Computed values

formula, symmetry, system, method, "Seebeck coefficient (1e+18 cm⁻³ doping, 300 K) [μV K⁻¹]", "Seebeck coefficient (1e+19 cm⁻³ doping, 300 K) [μV K⁻¹]", "Seebeck coefficient (1e+20 cm⁻³ doping, 300 K) [μV K⁻¹]"
PrTeCl, "P4/nmm, No. 129", electrons in the conduction band, hybrid DFT (HSE06), -373, -185, -54